Crystal, System, Method, Remark, net Mo deposition per ALD cycle at 100 °C [atoms/nm²]
"thermal ALD of Mo on Mo(110) from MoO2(acac)2, then H2O2", "doses: 10 Pa for 2 s then 100 Pa for 10 s, with 5 s purges, acac: acetylacetonate", a mean-field microkinetic model on rev-vdW-DF2 (worse than guessing on published processes), "this model missed its lab check; the model has no sink for the precursor's carbon, so any that stays limits growth; saturation is unsure, as dense layers rebuild the surface; no growth of Mo, with solid C favoured; that may be false, as this functional puts deposition too far uphill", 0.00